ωB97M-V//ωB97X-D3(BJ) gives the process e⁻ + TeH(NiPr2) → TeH + NiPr2⁻ (dissociative attachment, gas phase) (remark: not checked against measurements) a thermodynamic energy threshold E_thr at 0 K of 0.84 eV.
rev-vdW-DF2 predicts that solid Zr2(C8H20N2Si)4 (C8H20N2Si has SMILES CC(C)[N-][Si](C)(C)[N-]C(C)C) (molecular crystal, space group P21/c, 4 formula units per primitive cell) has an average Zr–N bond length of 2.208 Å, a mean d(Zr···Zr), bridged of 3.524 Å, a shortest intermolecular hydrogen–hydrogen contact distance of 2.03 Å, a closest intermolecular C···H contact of 2.73 Å and a shortest intermolecular carbon–carbon contact distance of 3.49 Å.
G0W0@ωB97X-D3(BJ)//ωB97X-D3(BJ) predicts that gaseous Zr(NMe2)3(SMe) (name: tris(dimethylamido)(methanethiolato)zirconium) (remark: not checked against measurements) has a binding energy of occupied level 1, counted from the highest, with levels of like energy grouped of 8.0 eV, a binding energy of occupied level 2, counted from the highest, with levels of like energy grouped of 8.2 eV, a binding energy of occupied level 3, counted from the highest, with levels of like energy grouped of 8.5 eV, a binding energy of occupied level 4, counted from the highest, with levels of like energy grouped of 8.7 eV, a binding energy of occupied level 5, counted from the highest, with levels of like energy grouped of 9.1 eV and a binding energy of occupied level 6, counted from the highest, with levels of like energy grouped of 10.9 eV.
HSE06 (partly with r2SCAN force constants) + T-matrix and Boltzmann transport predicts that interstitial Ta in zinc-blende BP (space group F-43m) (charge +1, no free-carrier scattering, 1e20 defects/cm³) (remark: the same calculation in r2SCAN missed its lab check on dopants that give free carriers; from a small supercell, whose images affect the defect strongly) has a drop in κ_lat at T = 300 K of 85 % and a defect-induced thermal resistivity at 300 K of 11 m K/kW.